substitutional Nb at the Ru site 4.2 Å below the Al/Ru-terminated RuAl(110) surface | rev-vdW-DF2 (remark: this method missed its lab check on pure metals) | substitution energy E_sub (Nb on the Ru site, elemental solid reference states) 0.55 eV